Computed values

HfRh2Zn in Fm-3m, neutral H interstitial, 32-atom cell, from the pure elements by PET-OMat-S (machine-learned potential) => E_f 0.47 eV
BiZr in #198, neutral N interstitial defect (Nᵢ), 32-atom cell, Zr-rich by r²SCAN+SOC (remark: doubtful: it includes the strain energy of another functional's geometry) => E_f -0.92 eV
Ru2Co2PtAl5 in P4mm, neutral Al vacancy (site 1 of 5), 40-atom cell, from the pure elements by DFT (PBEsol) => E_f 2.65 eV
Ge₂Pt₂Y in #129, neutral C interstitial defect (Cᵢ), 30-atom cell, from the pure elements by DFT (PBEsol) => E_f 2.54 eV
Ge₂MoSi₆W₃ in #6, neutral vacant Si site (Va_Si) (next to 1 Mo, 5 Si and 4 W), 24-atom cell, from the pure elements by PET-OMAD-S (machine-learned potential) => E_f 2.44 eV
BaGaAl in P3m1, neutral Ba interstitial, 54-atom cell, from the pure elements by r²SCAN+SOC (remark: doubtful: it includes the strain energy of another functional's geometry) => E_f 2.02 eV
PdSbSr in #194, neutral Sb interstitial (Sbᵢ), 24-atom cell, from the pure elements by SCAN+rVV10 (remark: doubtful: it includes the strain energy of another functional's geometry) => E_f 0.77 eV
AsCa₂Cu₂P in #187, neutral Cu antisite on the Ca site (Cu_Ca), 24-atom cell, from the pure elements by DFT (r2SCAN) => E_f 3.63 eV
Cs₂H₄Pt in #136, neutral vacant Cs site (Va_Cs), 28-atom cell, from the pure elements by DFT (r2SCAN) => E_f 4.04 eV
MoNi₄Pt in #216, neutral vacant Ni site (Va_Ni), 24-atom cell, from the pure elements by MACE-MPA-0 (machine-learned potential) => E_f 0.84 eV
Cd₄S₅Te₂Zn₃ in #160, neutral Te antisite on the Cd site (Te_Cd) (site 2 of 4), 42-atom cell, from the pure elements by DFT (r2SCAN) => E_f 3.23 eV
Mo₃Ta₄ in #166, neutral Ta antisite on the Mo site (Ta_Mo) (next to 1 Mo and 7 Ta), 28-atom cell, Mo-rich by DFT (PBEsol) => E_f 0.80 eV
Ge₅Sn in #25, neutral vacant Ge site (Va_Ge) (site 7 of 7), 24-atom cell, Sn-rich by DFT (LDA) => E_f 2.28 eV
SnGeBi2Te5 in R3m, neutral Ge vacancy, 36-atom cell, from the pure elements by DFT (LDA) (remark: doubtful: it includes the strain energy of another functional's geometry) => E_f 1.69 eV
Ag₂Au₅ in #2, neutral vacant Ag site (Va_Ag), 28-atom cell, Ag-rich by GAM (remark: doubtful: it includes the strain energy of another functional's geometry) => E_f 0.49 eV
GeSe₂Sn, neutral vacant Ge site (Va_Ge) (site 1 of 2) in a sheet, 32-atom cell, from the pure elements by DFT (PBEsol) (remark: doubtful) => E_f 1.17 eV
K2CdPbO4 in P2/m, neutral K vacancy (site 1 of 2), 32-atom cell, from the pure elements by MS-B86bl (remark: doubtful: it includes the strain energy of another functional's geometry) => E_f 2.73 eV
In₇Te in #225, neutral N interstitial defect (Nᵢ), 32-atom cell, Te-rich by DFT (PBEsol) => E_f 1.55 eV
Cd₄Mg₂SeTe₅ in #25, neutral vacant Cd site (Va_Cd) (site 3 of 4), 24-atom cell, from the pure elements by DFT (PBEsol) => E_f 2.99 eV
BCuIr in #43, neutral Ir antisite on the B site (Ir_B), 24-atom cell, from the pure elements by optB88-vdW (remark: doubtful: it includes the strain energy of another functional's geometry) => E_f 4.69 eV
Rh₄Sb₃Sr₂Y in #115, neutral Sr antisite on the Rh site (Sr_Rh) (site 3 of 3), 30-atom cell, from the pure elements by DFT (PBEsol) => E_f 2.72 eV
CuNb₆Ni in #139, neutral vacant Cu site (Va_Cu), 32-atom cell, from the pure elements by DFT (r2SCAN) => E_f 1.57 eV
AlCa₂GeP in #11, neutral vacant Ge site (Va_Ge), 30-atom cell, from the pure elements by hybrid DFT (HSE06) (remark: doubtful: it includes the strain energy of another functional's geometry) => E_f 2.52 eV
CaPd₆Y in #187, neutral H interstitial defect (Hᵢ), 24-atom cell, from the pure elements by PET-MAD-S 1.6 (machine-learned potential) => E_f -0.28 eV
SrCu in Pnma, neutral Sr vacancy (site 2 of 2), 32-atom cell, Sr-rich by DFT (PBEsol) => E_f 1.99 eV
In₂SnTi₅ in #139, neutral vacant Sn site (Va_Sn), 40-atom cell, from the pure elements by DFT (r2SCAN) => E_f 4.66 eV
SSb₆Te₈ in #8, neutral Te antisite on the Sb site (Te_Sb) (site 2 of 4), 30-atom cell, from the pure elements by BEEF-vdW (remark: doubtful: it includes the strain energy of another functional's geometry) => E_f 1.02 eV
Ag₃S₃SeV in #160, neutral vanadium interstitial, 32-atom cell, from the pure elements by hybrid DFT (HSE06) (remark: doubtful: it includes the strain energy of another functional's geometry) => E_f -0.59 eV
SnSi3C2Ge2 in P3m1, neutral Si vacancy (site 6 of 6), 48-atom cell, from the pure elements by DFT (PBEsol) => E_f 1.44 eV
CaIn₉Y₂ in #123, neutral vacant In site (Va_In) (site 2 of 4), 24-atom cell, from the pure elements by DFT (LDA) (remark: doubtful: it includes the strain energy of another functional's geometry) => E_f 1.41 eV
Cr₂NiTe₄ in #141, neutral Cr antisite on the Ni site (Cr_Ni), 28-atom cell, from the pure elements by DFT (r2SCAN) (remark: doubtful) => E_f -0.25 eV
CFFrO₃Pb in #187, neutral F interstitial (Fᵢ), 28-atom cell, from the pure elements by DFT (r2SCAN) => E_f -0.58 eV